monoclinic ZnGaInO4 in P2/m, #10, N-vacancy pair (N_{O}–V_{O}), ordered cation sublattice, sites O(2 Ga + 2 Zn, d̄ = 2.03 Å) and O(3 In + 1 Zn, d̄ = 2.12 Å), M = 0 μB at q = +3 and 1 μB at q = +2 | hybrid DFT (HSE06) (remark: one charge is never the lowest (negative U); the pair isn't bound at some charges; an unsure charge correction) | transition level above valence band (+3/+2): 0.72 eV | transition level below conduction band (+3/+2): 2.30 eV